Calculated properties

* zirconium tantalum carbide (Zr2Ta3C5) (space group I4/mmm), (001) facet, film 11.3 angstroms in thickness: DFT-r2SCAN surface energy σ 1.65 J m⁻²
* hafnium aluminum carbide (HfAlC2) (space group P4/mmm): MS-PBEl DOS within ~0.4 eV of E_F 0.514 states/eV per atom
* Bi2Ge3O9 (space group P63/m), Fe substituting for Ge, 1 in 6: DFT-PBEsol (remark: doubtful: two programs disagree under PBEsol) ΔE_sub 2.50 eV
* W2V2S7Se (space group P1), point defect Ta(V) (site 1 of 2), 1 out of 4: r2SCAN+D3(BJ) DOS within ~0.4 eV of E_F 0.172 states/eV per atom, spin polarization P close to the Fermi level -52.38 %, M_tot per cell 3.738 μB, largest on-site spin moment 1.083 μB